thermally driven ALD of NiSi$_{2}$ on (111)-oriented, Si-terminated NiSi$_{2}$ with the pulse sequence [Ni(acac)2] → SiH$_{3}$CH$_{3}$, doses: 10 Pa for 2 s then 100 Pa for 10 s, with 5 s purges, acac: acetylacetonate by a mean-field microkinetic model on rev-vdW-DF2 (worse than guessing on published processes) (remark: this model missed its lab check; the model has no sink for the precursor's carbon, so any that stays limits growth; saturation is unsure, as dense layers rebuild the surface; no growth of NiSi2, with solid SiO2 favoured; that may be false, as this functional puts deposition too far uphill) -> net GPC (Ni, 100 °C) 0.0055 atoms/nm², net GPC (Si, 100 °C) 0.00 atoms/nm²
thermal ALD of Ni2Si on Ni-terminated δ-Ni2Si(100) (axes b < a < c) from Ni(Me-amd)2, then Si3H8, doses: 10 Pa for 2 s then 100 Pa for 10 s, with 5 s purges, Me-amd: N,N'-dimethylacetamidinate by a mean-field microkinetic model on optB88-vdW//rev-vdW-DF2 (worse than guessing on published processes) (remark: this model missed its lab check; growth from the precursor alone may be false; the precursor already loosens a ligand as it lands; the model has no sink for the precursor's carbon, so any that stays limits growth; saturation is unsure, as dense layers rebuild the surface; unlimited, CVD-like growth from an endless supply of gas, off the film's composition) -> net GPC (Ni, 100 °C) 500 atoms/nm², net GPC (Si, 100 °C) 1000 atoms/nm²
thermal ALD of Ni on Ni(111) with an Ni(dmap)2 half-cycle followed by a CH$_{3}$CH(CH$_{3}$)OH half-cycle, doses: 10 Pa for 2 s then 100 Pa for 10 s, with 5 s purges, dmap: 1-dimethylamino-2-propoxide by a mean-field microkinetic model on r2SCAN+rVV10//rev-vdW-DF2 (worse than guessing on published processes) (remark: this model missed its lab check; the model has no sink for the precursor's carbon, so any that stays limits growth; no growth of Ni, with solid C favoured; that may be false, as this functional puts deposition too far uphill) -> net GPC (Ni, 100 °C) 0.00 atoms/nm², net GPC (Ni, 200 °C) 0.00 atoms/nm², net GPC (Ni, 300 °C) 0.00 atoms/nm², net GPC (Ni, 400 °C) 0.0053 atoms/nm²
thermal ALD of NiSi on Ni/Si-terminated NiSi(010) (axis lengths b < a < c) by sequential exposure to Ni(tmeda)Cl$_{2}$ and Si$_{2}$H$_{6}$, doses: 10 Pa for 2 s then 100 Pa for 10 s, with 5 s purges, tmeda: tetramethylethylenediamine by a mean-field microkinetic model on r2SCAN+rVV10//rev-vdW-DF2 (worse than guessing on published processes) (remark: this model missed its lab check; growth from the precursor alone may be false; the model has no sink for the precursor's carbon, so any that stays limits growth; some by-products' volatility is assumed; the precursor may be bound too weakly, as this method favours another spin; saturation is unsure, as dense layers rebuild the surface; self-limited growth, off the film's composition) -> net GPC (Ni, 100 °C) 1.5 atoms/nm², net GPC (Si, 100 °C) 2.9 atoms/nm², net GPC (Ni, 200 °C) 2.7 atoms/nm², net GPC (Si, 200 °C) 5.4 atoms/nm²